r2SCAN+rVV10 with HSE06 band edges predicts that a Sn dopant on a Bi site (SnBi) in BaBi$_2$O$_4$ (space group C2/m) (Wyckoff site 4i, x = 0.43, y = 0, z = 0.74) has a transition level above valence band (+1/-1) of 2.19 eV and a transition level below conduction band (+1/-1) of 1.53 eV. DFT (r2SCAN) predicts that the (11$\bar{2}$0) Al$_9$BCaO$_{18}$Zr surface (space group P6$_3$/m) (terminated by half a plane of Ca$_2$Zr$_2$B$_2$, with O beneath) has a surface energy of 2.0 J/m².